With one-shot HSE06 on r2SCAN+rVV10 orbitals and geometries, we obtain for a vacuum-separated ZrO2 (001) slab containing 6 cation planes and constructed from the antipolar orthorhombic structure (space group Pbca) (indexed to lattice parameters 10.1, 5.3 and 5.1 Å, clean slab, each 53 Å² surface cell containing 1 O vacancy and 1 Sr on outermost-layer Zr sites) (remark: the same calculation in r2SCAN+rVV10 missed its lab check; the doped film is only metastable with the dopants in the middle; includes a rearrangement of a face with the dopants in the middle) a segregation energy relative to the film centre, negative if favourable of -1.707 eV per Sr.